According to HISS, V$_6$MnCo [#65] (Cmmm configuration) (remark: doubtful: it includes the strain energy of another functional's geometry) has a relative energy E$_{rel}$ (reference: P4/mmm ordering) of -4.636 meV/atom. At the vdW-DF-cx level, SrLa$_3$Mg$_4$ [#139] (remark: doubtful: it includes the strain energy of another functional's geometry) shows a relative energy E$_{rel}$ (reference: P4/mmm ordering) of -4.703 meV/atom. According to AM05, Sr$_4$MgZn$_3$ [#139] (remark: doubtful: it includes the strain energy of another functional's geometry) has a relative energy E$_{rel}$ (reference: P4/mmm ordering) of -3.202 meV/atom. At the HSE level, InGaAs$_2$ [#74] (remark: doubtful: it includes the strain energy of another functional's geometry) shows a relative energy E$_{rel}$ (reference: P4/mmm ordering) of -15.53 meV/atom. According to HSEsol, Hf3Ru2Ni [I4/mmm] (I4/mmm order with 67% unlike pairs) (remark: doubtful: it includes the strain energy of another functional's geometry) has a relative energy E$_{rel}$ (reference: P4/mmm ordering) of 14.39 meV/atom. At the HSE level, NbPd6Cu [Cmmm] (Cmmm order) (remark: doubtful: it includes the strain energy of another functional's geometry) shows a relative energy E$_{rel}$ (reference: P4/mmm ordering) of 27.38 meV/atom. According to LDA, Cu$_2$PtNiAl$_4$ [#47] (remark: doubtful: it includes the strain energy of another functional's geometry) has a relative energy E$_{rel}$ (reference: P4/mmm ordering) of 13.36 meV/atom. At the GGA-PBEsol level, RuRh$_2$In$_3$ [#139] (I4/mmm site ordering, fraction of unlike pairs = 67%) shows a relative energy E$_{rel}$ (reference: P4/mmm ordering) of -6.620 meV/atom. According to MACE-MPA-0 (machine-learned potential), KAcCl$_4$ [#166] has a relative energy E$_{rel}$ (reference: P4/mmm ordering) of 23.59 meV/atom. According to HSE, Ti2RuNi2Si5 [I4mm] (I4mm order with 56% unlike pairs) (remark: doubtful: it includes the strain energy of another functional's geometry) has a relative energy E$_{rel}$ (reference: P4/mmm ordering) of 15.88 meV/atom. According to rMS-RPBEl, HfZrNb$_2$Ga$_2$ [#107] (remark: doubtful: it includes the strain energy of another functional's geometry) has a relative energy E$_{rel}$ (reference: P4/mmm ordering) of -0.017 meV/atom. At the HSE level, Pb$_2$SeTe [#74] shows a relative energy E$_{rel}$ (reference: P4/mmm ordering) of -13.56 meV/atom. According to SCAN, Ti$_4$Mn$_3$Fe [#139] (I4/mmm site ordering, fraction of unlike pairs = 50%) (remark: doubtful: it includes the strain energy of another functional's geometry) has a relative energy E$_{rel}$ (reference: P4/mmm ordering) of -0.270 meV/atom. At the LDA level, Rh$_4$AuMg$_3$ [#139] (remark: doubtful: it includes the strain energy of another functional's geometry) shows a relative energy E$_{rel}$ (reference: P4/mmm ordering) of -25.48 meV/atom. According to HSE, Sc$_2$AsSb [#166] (remark: doubtful: it includes the strain energy of another functional's geometry) has a relative energy E$_{rel}$ (reference: P4/mmm ordering) of -48.65 meV/atom. At the MACE-MPA-0 (machine-learned potential) level, MnCo$_2$Ni$_9$ [#139] (I4/mmm site ordering, fraction of unlike pairs = 56%) shows a relative energy E$_{rel}$ (reference: P4/mmm ordering) of -1.583 meV/atom.